Simulation summary

With transition-state theory on rev-vdW-DF2//r2SCAN+rVV10, we obtain for the reaction MoCp2H2 → MoH(C5H5)2* + H* (MoCp2H2 = bis(cyclopentadienyl)dihydridomolybdenum) at a full inhibitor layer of (dimethylamino)trimethylsilane (bound by SiMe3(NMe2) → SiC5H14N* + ½ H2; 2.0 per nm²) on bare Mo(110) slab (surface cell area 1.54 nm², p = 10 Pa) (remark: not checked against measurements; from a constrained structure, not a true saddle; the inhibitors move aside, over an unknown barrier; the top may be a constrained point on the way into the layer; with estimated vibrations) a log k (base 10, k in s⁻¹) for the surface reaction from the adsorbed state at 250 °C of 2.4. With transition-state theory on rev-vdW-DF2//r2SCAN+rVV10, we obtain for the reaction O-[C3H9Si]* + Hf(OtBu)4 → O-Hf(OtBu)3* + [C3H9Si]OtBu (Hf(OtBu)4 = tetrakis(tert-butoxo)hafnium) at a full inhibitor layer of (dimethylamino)trimethylsilane (bound by SiMe3(NMe2) + H* → SiC3H9* + C2H7N; 2.5 per nm²) on amorphous HfO2 with 6.7 OH/nm² (surface cell area 1.19 nm², p = 10 Pa) (remark: not checked against measurements; crowded by its periodic images; one patch of a glass that a learned potential made; with estimated vibrations) a log k (base 10, k in s⁻¹) for the surface reaction from the adsorbed state at 250 °C of -12.1. Calculations on the reaction N-H* + Ru(EtCp)(dmpd) → N-Ru(dmpd)* + EtCpH (Ru(EtCp)(dmpd) = (2,4-dimethylpentadienyl)(ethylcyclopentadienyl)ruthenium) at a full inhibitor layer of butanal (bound by butanal → C4H8O*; 0.9 per nm²) on non-crystalline Si3N4 with 4.3 surface NH2 and 4.3 surface NH per square nanometer (surface cell area 1.16 nm², p = 10 Pa) with transition-state theory on optB88-vdW//r2SCAN+rVV10 (remark: not checked against measurements; crowded by its periodic images; its edge-sharing tetrahedra may be unusually reactive; one patch of a glass that a learned potential made; the slab has a lower form; with estimated vibrations) yield a log k (base 10, k in s⁻¹) for the surface reaction from the adsorbed state at 250 °C of -6.0. With transition-state theory on ωB97M-V//r2SCAN+rVV10, we obtain for the reaction O-H* + MoO2Cl2 → O-MoO2Cl* + HCl at a full inhibitor layer of butyltrihydroxysilane (bound by Si(nBu)(OH)3 + OH* → SiC4H11O3* + H2O; 3.6 per nm²) on amorphous Al2O3 with 7.2 OH/nm² (surface cell area 1.11 nm², p = 10 Pa) (remark: not checked against measurements; from a constrained structure, not a true saddle; one patch of a glass that a learned potential made; the slab has a lower form; with estimated vibrations) a log k (base 10, k in s⁻¹) for the surface reaction from the adsorbed state at 400 °C of 3.8. With transition-state theory on rev-vdW-DF2//r2SCAN+rVV10, we obtain for the reaction [C2H3O2]* + Ru(acac)2(CO)2 → [C2H3O2]Ru(acac)2(CO)* + CO (Ru(acac)2(CO)2 = bis(acetylacetonato)dicarbonylruthenium) at a full inhibitor layer of acetic acid (bound by AcOH + OH* → C2H3O2* + H2O; 3.4 per nm²) on amorphous SiO2 with 4.1 OH per nm² (1.45 nm² cell, gas at 10 Pa) (remark: not checked against measurements; an unconfirmed saddle; crowded by its periodic images; one patch of a glass that a learned potential made; the slab has a lower form; with estimated vibrations) a log k (base 10, k in s⁻¹) for the surface reaction from the adsorbed state at 250 °C of -11.0. With transition-state theory on optB88-vdW//r2SCAN+rVV10, we obtain for the reaction Mo(NtBu)2(NMe2)2 → Mo(NtBu)2(NMe2)* + NMe2* (Mo(NtBu)2(NMe2)2 = bis(tert-butylimido)bis(dimethylamido)molybdenum) at a full inhibitor layer of aniline (bound by aniline → C6H6N* + ½ H2; 4.5 per nm²), less one molecule per cell, on pristine TiN(100) (surface cell area 1.78 nm², p = 10 Pa) (remark: not checked against measurements; a higher saddle may lie on the way; from a constrained structure, not a true saddle; the inhibitors move aside, over an unknown barrier; with estimated vibrations) a log k (base 10, k in s⁻¹) for the surface reaction from the adsorbed state at 250 °C of -21.3. Calculations on the reaction Si-H* + Ru(PhEt)(Et-chd) → Si-Ru(PhEt)(Et-chd·H)* (Ru(PhEt)(Et-chd) = (1-ethyl-1,4-cyclohexadiene)(ethylbenzene)ruthenium) on Si(100)-(2×1) with H-Si-Si-H surface dimers (one H per dimer atom) (surface cell area 1.18 nm², p = 10 Pa) with transition-state theory on optB88-vdW//r2SCAN+rVV10 (remark: r2SCAN+rVV10 missed its lab check on sticking probabilities; a lower path may exist; crowded by its periodic images; with estimated vibrations) yield a log k (base 10, k in s⁻¹) for the surface reaction from the adsorbed state at 250 °C of -2.9. With transition-state theory on rev-vdW-DF2//r2SCAN+rVV10, we obtain for the reaction [C2H5O]* + Hf(NMe2)4 → NMe2* + [C2H5O]Hf(NMe2)3 (Hf(NMe2)4 = tetrakis(dimethylamido)hafnium) at a full inhibitor layer of ethanol (bound by EtOH → C2H5O* + ½ H2; 6.7 per nm²) on bare W(110) (1.48 nm² cell, gas at 10 Pa) (remark: not checked against measurements; an inhibitor lifts off the surface, over an unknown barrier; an unconfirmed saddle; with estimated vibrations) a log k (base 10, k in s⁻¹) for the surface reaction from the adsorbed state at 250 °C of -15.3. With transition-state theory on HSE06-D3(BJ)//r2SCAN+rVV10, we obtain for the reaction RuO3(OH)* + H2 → RuHO2(OH)2* on Cu2O(100) with 5.6 bridging OH per nm² (a model of copper's native oxide), carrying the product of O-H* + RuO4 → O-RuO3(OH)* (surface cell area 1.43 nm², p = 10 Pa) (remark: not checked against measurements; a spin crossing wasn't calculated; the precursor's own reaction is doubtful; with estimated vibrations) a log k (base 10, k in s⁻¹) for the surface reaction from the adsorbed state at 250 °C of -2.5. With transition-state theory on rev-vdW-DF2//r2SCAN+rVV10, we obtain for the reaction [C4H9S]* + Ru(EtCp)2 → EtCp* + [C4H9S]Ru(EtCp) (Ru(EtCp)2 = bis(ethylcyclopentadienyl)ruthenium) at a full inhibitor layer of butanethiol (bound by BuSH → C4H9S* + ½ H2; 5.7 per nm²), less one molecule per cell, on bare Ru(0001) slab (surface cell area 1.57 nm², p = 10 Pa) (remark: not checked against measurements; an inhibitor lifts off the surface, over an unknown barrier; from a constrained structure, not a true saddle; includes a rearrangement of the surface; its electronic state is in doubt; the top may be a constrained point on the way into the layer; with estimated vibrations) a log k (base 10, k in s⁻¹) for the surface reaction from the adsorbed state at 250 °C of -15.1. Calculations on the reaction O-H* + Ru(cymene)(chd) → O-Ru(chd)(cymene·H)* (Ru(cymene)(chd) = (1,3-cyclohexadiene)(p-cymene)ruthenium) on amorphous TiO2 with 4.1 OH/nm² (surface cell area 1.46 nm², p = 10 Pa) with transition-state theory on HSE06-D3(BJ)//r2SCAN+rVV10 (remark: r2SCAN+rVV10 missed its lab check on sticking probabilities; a lower path may exist; one patch of a glass that a learned potential made; with estimated vibrations) yield a log k (base 10, k in s⁻¹) for the surface reaction from the adsorbed state at 250 °C of -5.0. Calculations on the reaction O-[C3H9Si]* + Hf(NMe2)4 → O-Hf(NMe2)3* + [C3H9Si]NMe2 (Hf(NMe2)4 = tetrakis(dimethylamido)hafnium) at a full inhibitor layer of (dimethylamino)trimethylsilane (bound by SiMe3(NMe2) + H* → SiC3H9* + C2H7N; 3.0 per nm²) on hydroxylated m-ZrO2(-111) slab carrying 4.5 bridging OH per nm² (surface cell area 1.33 nm², p = 10 Pa) with transition-state theory on rev-vdW-DF2//r2SCAN+rVV10 (remark: not checked against measurements; from a constrained structure, not a true saddle; with estimated vibrations) yield a log k (base 10, k in s⁻¹) for the surface reaction from the adsorbed state at 250 °C of -35.3.